Computed values

formula  system  method  result
TS of the silylation VOCl3(g) + SiHCl3(g) → VO(SiCl3)Cl2(g) + HCl(g)  singlet path  ωB97X-D3(BJ)  distance between the V and Cl atoms of the bond being broken 2.42 Å; Mayer bond order of the scissile vanadium–chlorine bond 0.63; distance between the H and Si atoms of the bond being broken 1.94 Å; Mayer bond order of the scissile hydrogen–silicon bond 0.15; distance between the V and Si atoms of the bond being made 2.65 Å; MBO(V···Si) for the bond being formed 0.69
gas-phase VOCl3 + AlH(CH3)2 ligand-exchange product complex before dissociation into VH(O)Cl2 and Al(CH3)2Cl  singlet  ωB97X-D3(BJ)  length of the V–Cl bond that is cleaved in the reaction 2.38 Å; bond order (Mayer) of the V–Cl bond broken on going from reactants to products 0.71; length of the Al–H bond that is cleaved in the reaction 3.40 Å; bond order (Mayer) of the Al–H bond broken on going from reactants to products 0.00; r(V–H) for the bond made in the reaction 1.57 Å; Mayer bond order of the V–H bond formed in the reaction 0.91